First-principles data

We ran PBEsol on r²SCAN geometries on Pd diffusing by the vacancy mechanism in dinickel silicide (Pnma, no. 62) (at a Ni lattice site with a paired Ni vacancy, cell axes ordered b < a < c) (remark: the same calculation in r2SCAN missed its lab check) and found that its activation energy of diffusion at a fixed vacancy concentration is 1.25 eV. We ran r²SCAN+rVV10 on Pd at the coincidence interface of Cu(111) with two sheets of graphene (most open Cu site substituted, 1 solute/0.66 nm², supercell of 12:13 surface cells, relative rotation 16.1°, strain in graphene -1.5% and -1.5%) (remark: not checked against measurements; an idealized interface, with no sites tried inside the graphene) and found that its segregation energy from a substitutional site in bulk Cu (negative if bound) is -0.23 eV. When the reaction CH4* → CH3* + H* on Ru/Si-terminated CsCl-type RuSi(110) precovered with 8.2 CH3 per nm² (simulation cell of 0.97 nm² in the surface plane) is calculated with RPBE//rev-vdW-DF2 (remark: the surface itself rearranges; the barrier may be too high, as the path starts above the reactants' lowest state; the layer rearranges into a higher form than its reference, and a lower one may exist), the activation barrier from the adsorbed reactant is 2.69 eV. When an O atom (bonded to 2 In and 1 Ga; 3.87 Å from the defect) at interstitial H (charge -1; as a hydroxyl; nearest metals Ga at 2.5 Å, In at 2.6 Å, In at 2.6 Å, Ga at 2.6 Å and In at 3.1 Å) in a-InGaZnO (In:Ga:Zn = 3:1:1) is calculated with r²SCAN (remark: such values missed their lab check; a learned potential made the glass; metals trap two of the electrons, and in HSE06 such forms are almost never as stable as charge +1), the quadrupole coupling C_Q of ¹⁷O is 5.35 MHz and the field-gradient asymmetry η is 0.57. When 4H-SiC (space group P6₃mc) with 0.781% of the C atoms replaced by In (3.8×10²⁰ cm⁻³) (neutral impurity under periodic boundary conditions, hexagonal-layer site surrounded by 4 Si, site-symmetry group 3m, cell held at the undoped r2SCAN lattice, without spin-orbit coupling) is calculated with r²SCAN (remark: not checked against measurements; another form is close in energy, and other methods may prefer it), the calculated mean energy of the lowest minority-spin impurity band in the gap (above the valence band edge) is 1.13 eV, the calculated bottom of the lowest minority-spin impurity band in the gap (above the valence band edge) is 1.09 eV, the calculated top of the lowest minority-spin impurity band in the gap (above the valence band edge) is 1.15 eV, the filling of the lowest minority-spin impurity band in the gap is 100 %, the share on In of the lowest minority-spin impurity band in the gap is 31 % and the share on In's neighbors of the lowest minority-spin impurity band in the gap is 26 %. We ran r²SCAN on an ordered alloy formed by replacing 1 out of every 8 As atoms with Se in gallium(III) arsenide (F-43m, no. 216) (cell formula Ga$_{8}$As$_{7}$Se, SG F-43m, charge 0, tensile axis [111], other σ$_{ij}$ = 0) and found that its transverse strain (along [1-10], at 13.2% tensile strain) is -2.1 %, its transverse strain (along [1-10], at 13.8% tensile strain) is -2.1 %, its transverse strain (along [1-10], at 14.4% tensile strain) is -2.1 % and its transverse strain (along [1-10], at 15% tensile strain) is -2.1 %. When the aqueous oxidation of the Si-Si bond of SiF3-SiH3 (a cluster model of silicon) by H2O2 with NH3 (3 further explicit waters, etchant at 1 mol/L, its parts already together, multistep oxidation) is calculated with PBE0-D3(BJ)/SMD//B3LYP-D4 (remark: this method missed its lab check; in ωB97M-V/SMD it lies below a neighboring minimum, so is no barrier from that side), the Gibbs energy of the second transition state relative to the separated reactants (H transfer, 25 °C) is 25.6 kJ/mol. When the reaction Hf(CH3)(NH3)Cp2* → Hf(NH3)Cp2* + CH3* on Hf/N-terminated HfN(100) is calculated with rev-vdW-DF2 (remark: this method missed its lab check; only an estimate, as no saddle converged), the activation barrier from the adsorbed reactant is 0.57 eV. When the $\mathrm{O_{i}}$–$\mathrm{Ti_{Ga}}$ pair in beta-gallium(III) oxide (C2/m, no. 12) (charge 0, spin 1/2, on the Ga site with 6 O at a mean 2.00 Å, about C1 symmetry, nucleus: Ti with 7 O at 1.92 to 2.22 Å, part of the defect, 1.93 Å from the atom with the most spin) is calculated with DD-PBE0 on HSE06 geometries (remark: transition-metal guests' couplings missed their lab check; this charge is never the stable one), the isotropic ⁴⁷Ti hyperfine coupling a is 5.93 MHz and the axial ⁴⁷Ti hyperfine coupling b (A∥ = a + 2b) is -0.25 MHz. We ran r²SCAN ΔSCF on r²SCAN+rVV10 geometries on a C atom (bonded to 2 H, C and Si) of intact adsorbed (3-aminopropyl)triethoxysilane on bare Mo(110) surface (adsorption density 0.65 nm⁻²) (remark: its lab check passed, but had no case like this) and found that its core-level C 1s binding energy (from the Fermi level, calibrated to one measured line) is 284.82 eV. When RhCl(CO)2 adsorbed on Al/Rh-terminated RhAl(110) precovered with 15.8 Rh per nm² (1.01 nm² cell) is calculated with RPBE//rev-vdW-DF2 (remark: the same calculation in rev-vdW-DF2 missed its lab check on clean surfaces; the surface itself rearranges), the adsorption energy (negative if bound) is -2.48 eV. We ran GGA-PBEsol on niobium cluster (n = 6) on a bare MgO(100) substrate (no reaction with the surface) (remark: the same calculation in r2SCAN+rVV10 missed its lab check; the program warned about an electronic state) and found that its energy of the heaped or upright form less the flat-lying form is -1.28 eV. We ran r²SCAN on boron arsenide (F-43m, no. 216) ([11-2] shear on (111) at fixed hydrostatic p = 4 GPa, other σ$_{ij}$ relaxed, σ and ε taken with respect to the unsheared state at p) and found that its shortest B-As distance (among the unstrained crystal's neighbours, at the highest stress) is 2.02 Å and its longest B-As distance (among the unstrained crystal's neighbours, at the highest stress) is 2.23 Å. We ran PBEsol ΔSCF on r²SCAN+rVV10 geometries on a C atom (in C7H9Ru; bonded to 3 H and C) of the adsorbed product of the step Ru(EtCp)2 → Ru(EtCp)* + EtCp* on Ir(111) with one fcc-bound O atom per four top-layer Ir atoms (2×2 periodicity) (adsorption density 0.98 nm⁻²) (remark: not checked against measurements; the product may have lower forms) and found that its core-level C 1s binding-energy shift (relative to C bonded to 3 H and C in gaseous Ru(EtCp)2, after adding the adsorbate-free surface's work function) is 0.10 eV. When the gas-phase dissociation BH(iPr)2 → B(iPr)2 + H is calculated with PBE0-D3(BJ)//ωB97X-D3(BJ) (remark: not checked against measurements), the bond dissociation energy at 0 K is 4.23 eV. When $\mathrm{Br_{i}}$ in Ru$_{2}$Al$_{3}$ (I4/mmm, no. 139) (at 1 bar Br$_{2}$, assuming no compound formation) is calculated with PBEsol on rescaled r²SCAN geometries (remark: not checked against measurements; the small cell strains the interstitial, raising its energy), the log10 of the solubility in Br atoms per host atom (100 °C) is -82.9, the log10 of the solubility in Br atoms per host atom (400 °C) is -48.5 and the log10 of the solubility in Br atoms per host atom (800 °C) is -32.4.